a-InGaZnO₄ at a low density of 5.53 g/cm³, O atom (bonded to 1 In, 1 Ga and 1 Zn; 3.48 Å from the defect) at an O vacancy (charge +2; the missing O was bonded to 2 In and 1 Zn; nearest metals Zn at 2.8 Å, In at 2.9 Å, Zn at 3.2 Å, In at 3.3 Å and Ga at 3.6 Å) by DFT (r2SCAN) (remark: not checked against measurements; a learned potential made the glass; without the cell's charged background, about 0.2 eV higher per unit of positive charge; with the core hole its sign may differ) => initial-state O 1s core-level binding energy shift relative to the O average in the defect-free film -0.11 eV, initial-state ΔBE(O 1s) vs. the same atom without the defect -0.02 eV